With ωB97M-V//r2SCAN+rVV10, we obtain for the reaction [C6H4N3]* + Ru(EtCp)2 → EtCp* + [C6H4N3]Ru(EtCp) (Ru(EtCp)2 = bis(ethylcyclopentadienyl)ruthenium) at a full inhibitor layer of benzotriazole (bound by benzotriazole + OH* → C6H4N3* + H2O; 2.1 per nm²), less one molecule per cell, on amorphous SiO2 with 4.1×10¹⁴ OH/cm² (1.45 nm² supercell) (remark: not checked against measurements; from a constrained structure, not a true saddle; one patch of a glass that a learned potential made; the reference layer relaxed to a lower form; the slab has a lower form) a ΔE‡ relative to the separated reactants of 1.73 eV and an Ea from the adsorbed state of 2.74 eV.